DFT results

PBEsol ΔSCF on r²SCAN+rVV10 geometries gives a surface Zr atom (bonded to 6 O; 1.8 Å below the adsorbate-free surface's top heavy atom) beside reacted HfCp(NMe2)3 (turned into C11H24HfN3 (with H from the slab, on O)) on hydroxylated monoclinic ZrO2(-111), with 4.5 bridging OH per nm² (coverage 0.75 per nm²) (remark: its lab check passed, but had no case like this; other products may be lower; less sure, as electrons probably drifted into a level that the hole pulls down; less sure for a transition metal in a compound) a Zr 3d5/2 binding energy shift relative to the substrate peak of 0.02 eV.